First-principles data

aqueous cleavage of the B-N bond of B(OH)2-NHB(NH2)2 (a cluster model of boron nitride) by F⁻, 3 further explicit waters, etchant at 1 mol/L, associative path by LC-ωPBE-D3(BJ)/SMD//B3LYP-D4 (remark: this method missed its lab check) -> complexation free energy at 25 °C (reactant complex minus separated reactants) 29.8 kJ mol⁻¹, activation free energy from the separated reactants to the first transition state (B–F bond formation) at 25 °C 77.6 kJ mol⁻¹, ΔG(INT1, adduct) at 25 °C relative to separated reactants 54.0 kJ mol⁻¹, ΔG of TS2 vs. separated reactants (H transfer, 25 °C) 71.2 kJ mol⁻¹, relative Gibbs energy of the adduct INT2 (25 °C, separated reactants as zero) 63.3 kJ mol⁻¹, G_rel of the 3rd TS (H transfer, T = 25 °C, zero at separated reactants) 70.0 kJ mol⁻¹
aqueous cleavage of the Si-O bond of Si(OSiH3)2(CH3)-OSiH3 (a cluster model of a low-k organosilicate) by water (helped by F⁻), 3 further explicit waters, etchant at 1 mol/L, associative path by ωB97M-V/SMD//B3LYP-D4 (remark: this method missed its lab check) -> complexation free energy at 25 °C (reactant complex minus separated reactants) 28.5 kJ mol⁻¹, activation free energy from the separated reactants to the first transition state (Si–O bond formation) at 25 °C 69.7 kJ mol⁻¹, free energy of the adduct intermediate relative to the isolated reactants at 25 °C 65.1 kJ mol⁻¹, relative Gibbs energy of TS2 (Si-O cleavage and H transfer, 25 °C, separated reactants = 0) 103.4 kJ mol⁻¹, product-complex free energy at 25 °C, referenced to the free reactants 21.1 kJ mol⁻¹
rupture of the silicon–oxygen bond of the low-k organosilicate model compound Si(CH3)2F-OSiH3 by the F⁻ anion in an aqueous medium, 3 further explicit waters, etchant at 1 mol/L, associative path by ωB97M-V/SMD//B3LYP-D4 (remark: this method missed its lab check) -> complexation free energy at 25 °C (reactant complex minus separated reactants) 40.3 kJ mol⁻¹, activation free energy from the separated reactants to the first transition state (Si–F bond formation) at 25 °C 47.7 kJ mol⁻¹, free energy of the adduct intermediate relative to the isolated reactants at 25 °C 35.3 kJ mol⁻¹, Gibbs free energy of TS2 (Si–O bond cleavage) relative to the separated reactants at 25 °C 72.0 kJ mol⁻¹, product-complex free energy at 25 °C, referenced to the free reactants 47.2 kJ mol⁻¹
aqueous cleavage of the Sn-O bond of Sn(CH3)(OH)2-OSn(OH)2CH3 (a cluster model of a tin-oxo resist) by water, 3 further explicit waters, in pure water, hydrolysis by LC-ωPBE-D3(BJ)/SMD//B3LYP-D4 (remark: this method missed its lab check; includes the metal's uptake of water; the metal may hold too few waters; forms with a further bridge, which can be much lower, were left out) -> complexation free energy at 25 °C (reactant complex minus separated reactants) 4.1 kJ mol⁻¹, ΔG_TS relative to the free reactants for Sn–O bond scission at 25 °C 20.5 kJ mol⁻¹, product-complex free energy at 25 °C, referenced to the free reactants 11.2 kJ mol⁻¹
acidic hydrolysis of the SiC or SiCO cluster model Si(OH)3-CH2SiH3 at its Si–C bond by H3O⁺ in the aqueous phase, 2 further explicit waters, etchant at 1 mol/L, dissociative path by PBE0-D3(BJ)/SMD//B3LYP-D4 (remark: this method missed its lab check; probably too high, as the hydronium must stay beside the bond) -> complexation free energy at 25 °C (reactant complex minus separated reactants) 21.4 kJ mol⁻¹, Gibbs energy at 25 °C of the hydrogen-transfer transition state TS1 with respect to the infinitely separated reactants 141.2 kJ mol⁻¹, ΔG for forming the first intermediate from the separated reactants at 25 °C, prior to bond cleavage 119.2 kJ mol⁻¹, Gibbs free energy of the second intermediate (bond cleaved, nothing in its place) relative to the separated reactants at 25 °C 96.4 kJ mol⁻¹, Gibbs free energy of TS3 (Si-O bond formation) relative to the separated reactants at 25 °C 115.6 kJ mol⁻¹, product-complex free energy at 25 °C, referenced to the free reactants -48.8 kJ mol⁻¹
the aqueous oxidation of the Si-C bond of SiF3-CH3 (a cluster model of a low-k organosilicate) by H2O2, 3 further explicit waters, etchant at 1 mol/L, multistep oxidation by ωB97M-V/SMD//B3LYP-D4 (remark: this method missed its lab check) -> complexation free energy at 25 °C (reactant complex minus separated reactants) 28.7 kJ mol⁻¹, free energy of the adduct intermediate relative to the isolated reactants at 25 °C 54.0 kJ mol⁻¹, product-complex free energy at 25 °C, referenced to the free reactants -307.0 kJ mol⁻¹
the aqueous cleavage of the Zr-N bond of Zr(OH)3-NH2 (a cluster model of the oxidised surface of a nitride of Zr) by HF with H3O⁺, 3 further explicit waters, etchant at 1 mol/L, its parts already together, a path on which the metal first binds the new group by ωB97M-V/C-PCM//B3LYP-D4 (remark: this method missed its lab check; includes the metal's uptake of water; the metal may hold too few waters) -> complexation free energy at 25 °C (reactant complex minus separated reactants) -197.1 kJ mol⁻¹, activation free energy from the separated reactants to the first transition state (Zr–F bond formation) at 25 °C -144.4 kJ mol⁻¹, G(intermediate) − G(separated reactants) at 25 °C (bond intact, new non-aqua ligand on the metal) -227.4 kJ mol⁻¹, Gibbs free energy of TS2 (Zr–N bond cleavage) relative to the separated reactants at 25 °C -186.4 kJ mol⁻¹, product-complex free energy at 25 °C, referenced to the free reactants -239.1 kJ mol⁻¹
aqueous cleavage of the Si-C bond of Si(OH)3-CH2OH (a cluster model of a low-k film, as made or after a plasma) by acid hydrolysis with H3O⁺, 3 further explicit waters, etchant at 1 mol/L, dissociative path by PBE0-D3(BJ)/SMD//B3LYP-D4 (remark: this method missed its lab check; probably too high, as the hydronium must stay beside the bond) -> complexation free energy at 25 °C (reactant complex minus separated reactants) 19.0 kJ mol⁻¹, Gibbs energy of the first transition state relative to the separated reactants (Si-C breaks and H transfer, 25 °C) 177.0 kJ/mol, ΔG(intermediate) vs. separated reactants (bond broken, site left vacant, 25 °C) 108.8 kJ mol⁻¹, product-complex free energy at 25 °C, referenced to the free reactants -85.0 kJ mol⁻¹
aqueous cleavage of the Si-N bond of Si(NHSiH3)2F-NHSiH3 (a cluster model of silicon nitride) by water (helped by NH4⁺), 3 further explicit waters, etchant at 1 mol/L, associative path by ωB97M-V/C-PCM//B3LYP-D4 (remark: this method missed its lab check) -> complexation free energy at 25 °C (reactant complex minus separated reactants) 35.3 kJ mol⁻¹, activation free energy from the separated reactants to the first transition state (Si–O bond formation) at 25 °C 68.9 kJ mol⁻¹, ΔG(INT1, adduct) at 25 °C relative to separated reactants 56.1 kJ mol⁻¹, relative Gibbs energy of the adduct INT2 (25 °C, separated reactants as zero) 83.1 kJ mol⁻¹, Gibbs free energy change for forming the third intermediate (adduct) from the isolated reactants at 25 °C 83.2 kJ mol⁻¹, ΔG(separated reactants → adduct Int4) at 25 °C 23.9 kJ mol⁻¹
aqueous wet-etch step in which water, with help from HF, breaks the Si-O bond of the low-k OSG model Si(CH3)(OH)2-OSiH3, 3 further explicit waters, etchant at 1 mol/L, direct path with no adduct by ωB97M-V/C-PCM//B3LYP-D4 (remark: this method missed its lab check) -> complexation free energy at 25 °C (reactant complex minus separated reactants) 24.1 kJ mol⁻¹, ΔG(separated reactants → TS, 25 °C) for concerted Si–O bond formation and cleavage with 5 H transfers 103.5 kJ mol⁻¹, product-complex free energy at 25 °C, referenced to the free reactants 49.9 kJ mol⁻¹
the aqueous cleavage of the Si-Si bond of Si(OH)3-SiH3 (a cluster model of silicon) by HF, 4 further explicit waters, etchant at 1 mol/L, associative path by PBE0-D3(BJ)/SMD//B3LYP-D4 (remark: this method missed its lab check) -> complexation free energy at 25 °C (reactant complex minus separated reactants) 14.3 kJ mol⁻¹, activation free energy from the separated reactants to the first transition state (Si–F bond formation) at 25 °C 58.3 kJ mol⁻¹, ΔG(INT1, adduct) at 25 °C relative to separated reactants 36.6 kJ mol⁻¹, Gibbs energy change from the separated reactants to transition state 2 (Si–Si bond scission) at 25 °C 67.4 kJ mol⁻¹, relative free energy of the bond-cleaved second intermediate bearing a new group on its center (25 °C, sum of isolated reactants set to zero) 53.9 kJ mol⁻¹, G_rel of the 3rd TS (H transfer, T = 25 °C, zero at separated reactants) 55.2 kJ mol⁻¹
aqueous cleavage of the Si-H bond of Si(AsH2)(SiH3)(OH)-H (a cluster model of silicon with arsenic) by OH⁻, 3 further explicit waters, etchant at 1 mol/L, associative path by PBE0-D3(BJ)/SMD//B3LYP-D4 (remark: this method missed its lab check) -> complexation free energy at 25 °C (reactant complex minus separated reactants) -14.9 kJ mol⁻¹, activation free energy from the separated reactants to the first transition state (Si–O bond formation) at 25 °C 41.5 kJ mol⁻¹, ΔG(INT1, adduct) at 25 °C relative to separated reactants 1.9 kJ mol⁻¹, Gibbs free energy of TS2 (Si–H bond cleavage) relative to the separated reactants at 25 °C 45.9 kJ mol⁻¹, relative free energy of the bond-cleaved second intermediate bearing a new group on its center (25 °C, sum of isolated reactants set to zero) 17.8 kJ mol⁻¹, product-complex free energy at 25 °C, referenced to the free reactants -81.0 kJ mol⁻¹
Si-N bond-breaking step for H-rich SiN_x:H or polysilazane (cluster model SiH3-NHSiH3) reacting with the HF/H3O⁺ pair in water, 3 further explicit waters, etchant at 1 mol/L, its parts already together, associative path by r2SCAN-D4/SMD//B3LYP-D4 (remark: this method missed its lab check) -> complexation free energy at 25 °C (reactant complex minus separated reactants) 21.5 kJ mol⁻¹, Gibbs free energy of the first transition state (Si-F bond formation and H transfer) relative to the separated reactants at 25 °C 33.0 kJ mol⁻¹, free energy of the adduct intermediate relative to the isolated reactants at 25 °C -21.3 kJ mol⁻¹, Gibbs free energy of TS2 (Si–N bond cleavage) relative to the separated reactants at 25 °C -5.7 kJ mol⁻¹, product-complex free energy at 25 °C, referenced to the free reactants -40.6 kJ mol⁻¹
nucleophilic cleavage of the Si–Si bond by HO2⁻(aq) (O–O intact) in the silicon model cluster SiH(SiH3)2-SiH3, 3 further explicit waters, etchant at 1 mol/L, associative path by PBE0-D3(BJ)/SMD//B3LYP-D4 (remark: this method missed its lab check) -> complexation free energy at 25 °C (reactant complex minus separated reactants) 29.6 kJ mol⁻¹, activation free energy from the separated reactants to the first transition state (Si–O bond formation) at 25 °C 40.6 kJ mol⁻¹, free energy of the adduct intermediate relative to the isolated reactants at 25 °C 31.7 kJ mol⁻¹, relative Gibbs free energy of transition state 2 at 25 °C (Si–Si bond cleavage and H transfer, separated reactants taken as zero) 83.2 kJ mol⁻¹, product-complex free energy at 25 °C, referenced to the free reactants -15.3 kJ mol⁻¹
F⁻-assisted Si–Ge bond oxidation by H2O2 in water for the SiH2(GeH3)-GeH3 cluster model of SiGe, 3 further explicit waters, etchant at 1 mol/L, its parts already together, multistep oxidation by LC-ωPBE-D3(BJ)/SMD//B3LYP-D4 (remark: this method missed its lab check) -> complexation free energy at 25 °C (reactant complex minus separated reactants) 20.5 kJ mol⁻¹, Gibbs free energy of the first transition state (Si-O bond formation and H transfer) relative to the separated reactants at 25 °C 75.8 kJ mol⁻¹, free energy of the adduct intermediate relative to the isolated reactants at 25 °C 76.6 kJ mol⁻¹, Gibbs free energy of TS2 (Ge–O bond formation, Si–Ge and O–O bond cleavage, H transfer) relative to the separated reactants at 25 °C 129.2 kJ mol⁻¹, product-complex free energy at 25 °C, referenced to the free reactants -399.0 kJ mol⁻¹
breaking of the Si-O bond in a cluster model of SiO2, Si(OH)3-OSi(OH)F2, on reaction with OH⁻ in the aqueous phase, 3 further explicit waters, etchant at 1 mol/L, associative path by PBE0-D3(BJ)/SMD//B3LYP-D4 (remark: this method missed its lab check) -> complexation free energy at 25 °C (reactant complex minus separated reactants) -53.6 kJ mol⁻¹, ΔG‡(TS1) relative to separated reactants (Si–O formation + 2 H transfers, 25 °C) 14.2 kJ mol⁻¹, free energy of the adduct intermediate relative to the isolated reactants at 25 °C -18.9 kJ mol⁻¹, Gibbs free energy of TS2 (Si–O bond cleavage) relative to the separated reactants at 25 °C 3.2 kJ mol⁻¹, product-complex free energy at 25 °C, referenced to the free reactants -47.8 kJ mol⁻¹
In–N hydrolysis (cluster: In(OH)2(H2O)-NH2, model for: InN, reagent and solvent: water), 3 further explicit waters, in pure water, hydrolysis by r2SCAN-D4/SMD//B3LYP-D4 (remark: this method missed its lab check; includes the metal's uptake of water; the metal may hold too few waters) -> complexation free energy at 25 °C (reactant complex minus separated reactants) -13.2 kJ mol⁻¹, ΔG_TS relative to the free reactants for In–N bond scission at 25 °C 27.9 kJ mol⁻¹, product-complex free energy at 25 °C, referenced to the free reactants 4.2 kJ mol⁻¹
reaction of HF with Si(OH)2F–OSiH3 (model compound for SiO2) that cleaves the Si–O linkage in aqueous solution, 3 further explicit waters, etchant at 1 mol/L, associative path by ωB97M-V/C-PCM//B3LYP-D4 (remark: this method missed its lab check) -> complexation free energy at 25 °C (reactant complex minus separated reactants) 21.9 kJ mol⁻¹, ΔG‡(TS1) relative to separated reactants (Si–F formation + 2 H transfers, 25 °C) 51.6 kJ mol⁻¹, ΔG(INT1, adduct) at 25 °C relative to separated reactants 36.7 kJ mol⁻¹, relative Gibbs energy of the adduct INT2 (25 °C, separated reactants as zero) 34.4 kJ mol⁻¹, ΔG(separated reactants → Si-O cleavage TS3) at 25 °C 40.9 kJ mol⁻¹, product-complex free energy at 25 °C, referenced to the free reactants 15.4 kJ mol⁻¹
aqueous cleavage of the Si-O bond of Si(CH3)3-OSi(OH)3 (a cluster model of a silylated oxide or low-k film) by water (helped by F⁻), 3 further explicit waters, etchant at 1 mol/L, direct path with no adduct by LC-ωPBE-D3(BJ)/SMD//B3LYP-D4 (remark: this method missed its lab check) -> complexation free energy at 25 °C (reactant complex minus separated reactants) 13.8 kJ mol⁻¹, Gibbs energy of the transition state relative to the separated reactants (Si-O forms, Si-O breaks and H transfer, 25 °C) 118.0 kJ/mol, product-complex free energy at 25 °C, referenced to the free reactants 29.8 kJ mol⁻¹
the aqueous cleavage of the Si-N bond of Si(OH)3-NH2 (a cluster model of silicon nitride) by F⁻, no further explicit waters, etchant at 1 mol/L, associative path by PBE0-D3(BJ)/SMD//B3LYP-D4 (remark: this method missed its lab check; with so few waters the separated reactants lie too high, so the etchant seems too reactive) -> complexation free energy at 25 °C (reactant complex minus separated reactants) -36.5 kJ mol⁻¹, activation free energy from the separated reactants to the first transition state (Si–F bond formation) at 25 °C 24.1 kJ mol⁻¹, free energy of the adduct intermediate relative to the isolated reactants at 25 °C -18.1 kJ mol⁻¹, product-complex free energy at 25 °C, referenced to the free reactants -72.5 kJ mol⁻¹
the aqueous cleavage of the Si-N bond of SiF-NH at a corner of the cage Si4(NH)6, whose other corners bear H (a cluster model of silicon nitride) by OH⁻, 3 further explicit waters, etchant at 1 mol/L, associative path by PBE0-D3(BJ)/SMD//B3LYP-D4 (remark: this method missed its lab check) -> complexation free energy at 25 °C (reactant complex minus separated reactants) 27.9 kJ mol⁻¹, activation free energy from the separated reactants to the first transition state (Si–O bond formation) at 25 °C 54.5 kJ mol⁻¹, ΔG(INT1, adduct) at 25 °C relative to separated reactants -9.1 kJ mol⁻¹, ΔG of TS2 vs. separated reactants (H transfer, 25 °C) 1.9 kJ mol⁻¹, relative Gibbs energy of the adduct INT2 (25 °C, separated reactants as zero) -4.9 kJ mol⁻¹, ΔG(separated reactants → Si-N cleavage TS3) at 25 °C -1.1 kJ mol⁻¹
H3O⁺-assisted cleavage of the Si-Si bond in the silicon model cluster Si(SiH3)F2-SiH3 by HF in water, 3 further explicit waters, etchant at 1 mol/L, its parts already together, associative path by DLPNO-CCSD(T)/CBS//B3LYP-D4 plus ωB97M-V/SMD solvation (remark: this method missed its lab check) -> complexation free energy at 25 °C (reactant complex minus separated reactants) 33.4 kJ mol⁻¹, Gibbs free energy of the first transition state (Si-F bond formation and H transfer) relative to the separated reactants at 25 °C 52.9 kJ mol⁻¹, free energy of the adduct intermediate relative to the isolated reactants at 25 °C 50.8 kJ mol⁻¹, relative Gibbs free energy of transition state 2 at 25 °C (Si–Si bond cleavage and H transfer, separated reactants taken as zero) 119.3 kJ mol⁻¹, product-complex free energy at 25 °C, referenced to the free reactants -98.8 kJ mol⁻¹
Ge-Ge bond cleavage in Ge(GeH3)2F-GeH3 (a cluster model of germanium) by OH⁻ in aqueous solution, 3 further explicit waters, etchant at 1 mol/L by PBE0-D3(BJ)/SMD//B3LYP-D4 (remark: this method missed its lab check) -> complexation free energy at 25 °C (reactant complex minus separated reactants) 29.1 kJ mol⁻¹, product-complex free energy at 25 °C, referenced to the free reactants 23.1 kJ mol⁻¹
Hf–O hydrolysis (cluster: Hf(OH)3-OHf(OH)3, model for: HfO2, reagent and solvent: water), 3 further explicit waters, in pure water, hydrolysis by LC-ωPBE-D3(BJ)/SMD//B3LYP-D4 (remark: this method missed its lab check; includes the metal's uptake of water; the metal may hold too few waters; forms with a further bridge, which can be much lower, were left out) -> complexation free energy at 25 °C (reactant complex minus separated reactants) -109.7 kJ mol⁻¹, ΔG_TS relative to the free reactants for Hf–O bond scission at 25 °C -44.4 kJ mol⁻¹, product-complex free energy at 25 °C, referenced to the free reactants -67.0 kJ mol⁻¹
Si–Si bond scission by OH⁻ in water for the silicon model cluster Si(SiH3)F2–SiH3, 3 further explicit waters, etchant at 1 mol/L, associative path by LC-ωPBE-D3(BJ)/SMD//B3LYP-D4 (remark: this method missed its lab check) -> complexation free energy at 25 °C (reactant complex minus separated reactants) 34.1 kJ mol⁻¹, ΔG‡(TS1) relative to separated reactants (Si–O formation + 2 H transfers, 25 °C) 35.5 kJ mol⁻¹, ΔG(INT1, adduct) at 25 °C relative to separated reactants -51.9 kJ mol⁻¹, Gibbs energy change from the separated reactants to transition state 2 (Si–Si bond scission) at 25 °C 7.9 kJ mol⁻¹, relative free energy of the bond-cleaved second intermediate bearing a new group on its center (25 °C, sum of isolated reactants set to zero) -1.8 kJ mol⁻¹, G_rel of the 3rd TS (2 H transfers, T = 25 °C, separated reactants as reference) 0.9 kJ mol⁻¹
Si-O bond breaking by the HF/H3O⁺ pair in the water-solvated Si(CH3)2(OH)-OH cluster model of a low-dielectric-constant organosilicate, 3 further explicit waters, etchant at 1 mol/L, its parts already together, direct path with no adduct by PBE0-D3(BJ)/SMD//B3LYP-D4 (remark: this method missed its lab check) -> complexation free energy at 25 °C (reactant complex minus separated reactants) 7.6 kJ mol⁻¹, free energy of activation for Si–F bond formation with Si–O bond cleavage and 3 hydrogen transfers at 25 °C, measured from the isolated reactants 60.3 kJ mol⁻¹, product-complex free energy at 25 °C, referenced to the free reactants -15.3 kJ mol⁻¹
aqueous cleavage of the Si-O bond of SiF3-OSO2OH (a cluster model of SiO2 in sulfuric acid) by OH⁻, 3 further explicit waters, etchant at 1 mol/L, associative path by PBE0-D3(BJ)/SMD//B3LYP-D4 (remark: this method missed its lab check) -> complexation free energy at 25 °C (reactant complex minus separated reactants) -132.1 kJ mol⁻¹, ΔG(INT1, adduct) at 25 °C relative to separated reactants -164.9 kJ mol⁻¹, ΔG of TS2 vs. separated reactants (H transfer, 25 °C) -153.9 kJ mol⁻¹, relative Gibbs energy of the adduct INT2 (25 °C, separated reactants as zero) -176.2 kJ mol⁻¹, ΔG(separated reactants → Si-O cleavage TS3) at 25 °C -156.3 kJ mol⁻¹, product-complex free energy at 25 °C, referenced to the free reactants -179.5 kJ mol⁻¹
breaking of the Ge-O bond in a cluster model of SiGe, GeH2(SiH3)-OH, on reaction with HF2⁻ in the aqueous phase, 3 further explicit waters, etchant at 1 mol/L, associative path by ωB97M-V/C-PCM//B3LYP-D4 (remark: this method missed its lab check) -> complexation free energy at 25 °C (reactant complex minus separated reactants) 23.6 kJ mol⁻¹, ΔG(INT1, adduct) at 25 °C relative to separated reactants 34.1 kJ mol⁻¹, TS2 free energy vs. free reactants (2 H transfers, 25 °C) 50.3 kJ mol⁻¹, relative Gibbs energy of the adduct INT2 (25 °C, separated reactants as zero) 23.1 kJ mol⁻¹, product-complex free energy at 25 °C, referenced to the free reactants 8.6 kJ mol⁻¹
aqueous etch step in which H2O breaks the Si-O bond of SiH2(OH)-OSiH3 (a cluster representing HSQ), 3 further explicit waters, in pure water, associative path by r2SCAN-D4/SMD//B3LYP-D4 (remark: this method missed its lab check) -> complexation free energy at 25 °C (reactant complex minus separated reactants) 13.0 kJ mol⁻¹, free energy of the adduct intermediate relative to the isolated reactants at 25 °C 70.2 kJ mol⁻¹, product-complex free energy at 25 °C, referenced to the free reactants 17.9 kJ mol⁻¹
aqueous cleavage of the Hf-O bond of HfF3-OSi(OH)3 (a cluster model of a silicate of Hf) by water, 3 further explicit waters, in pure water, hydrolysis by LC-ωPBE-D3(BJ)/SMD//B3LYP-D4 (remark: this method missed its lab check; includes the metal's uptake of water; the metal may hold too few waters; forms with a further bridge, which can be much lower, were left out) -> complexation free energy at 25 °C (reactant complex minus separated reactants) -85.3 kJ mol⁻¹, product-complex free energy at 25 °C, referenced to the free reactants -58.3 kJ mol⁻¹
the aqueous cleavage of the Ga-O bond of Ga(OH)2(H2O)-OZn(OH)(H2O)2 (a cluster model of an oxide of In, Ga, Zn or Sn, such as IGZO or ITO) by HCl, 3 further explicit waters, etchant at 1 mol/L, its parts already together, a path on which the metal first binds the new group by PBE0-D3(BJ)/SMD//B3LYP-D4 (remark: this method missed its lab check; includes the metal's uptake of water; the metal may hold too few waters; forms with a further bridge, which can be much lower, were left out) -> complexation free energy at 25 °C (reactant complex minus separated reactants) -56.7 kJ mol⁻¹, activation free energy from the separated reactants to the first transition state (Ga–Cl bond formation) at 25 °C -26.3 kJ mol⁻¹, G(intermediate) − G(separated reactants) at 25 °C (bond intact, new non-aqua ligand on the metal) -54.7 kJ mol⁻¹, Gibbs free energy of TS2 (Ga–O bond cleavage) relative to the separated reactants at 25 °C -14.9 kJ mol⁻¹, product-complex free energy at 25 °C, referenced to the free reactants -28.8 kJ mol⁻¹
the aqueous cleavage of the Si-O bond of C6H18O3Si3 (SMILES C[Si]1(C)O[Si](C)(C)[O:2][Si:1](C)(C)O1, between its mapped atoms) by acid hydrolysis with H3O⁺, 3 further explicit waters, etchant at 1 mol/L, associative path by r2SCAN-D4/SMD//B3LYP-D4 (remark: this method missed its lab check; probably too high, as the hydronium must stay beside the bond) -> complexation free energy at 25 °C (reactant complex minus separated reactants) 28.9 kJ mol⁻¹, Gibbs free energy of the first transition state (Si-O bond formation and H transfer) relative to the separated reactants at 25 °C 96.4 kJ mol⁻¹, ΔG(INT1, adduct) at 25 °C relative to separated reactants 89.7 kJ mol⁻¹, relative Gibbs energy of the adduct INT2 (25 °C, separated reactants as zero) 88.0 kJ mol⁻¹, relative Gibbs energy of TS2 (Si-O cleavage and H transfer, 25 °C, separated reactants = 0) 90.3 kJ mol⁻¹, product-complex free energy at 25 °C, referenced to the free reactants 38.8 kJ mol⁻¹